crystal & system & functional & remark & electric quadrupole interaction constant C_Q(⁶⁷Zn) [MHz] & asymmetry parameter of the nuclear quadrupole interaction \\
\hline
amorphous InGaZnO4 of low density (5.53 g/cm³) & Zn atom (bonded to 4 O; 2.72 Å from the defect) at interstitial H (charge -1; as H on metal; nearest metals Zn at 1.8 Å, In at 1.9 Å, Ga at 2.6 Å, Zn at 2.7 Å and Ga at 3.4 Å) & r2SCAN & such values missed their lab check; a learned potential made the glass; usually not the lowest form at this charge & -12.4 & 0.27 \\